First-principles data

MgZnSe2 (space group Pmn21); r²SCAN; mean distance from Zn to its 4 nearest neighbours: 2.476 Å
Ba4Zr3PbO12 (space group Im-3m); vdW-DF-cx; calculated band gap: 2.3 eV
ScIrSi (space group #189); SCAN; calculated band gap: 0.0 eV
Sc2SnSe (space group #166); r²SCAN (remark: doubtful: it relaxed to a cell whose proportions differ from the given one's by over 8%); formation energy: -1.2 eV/atom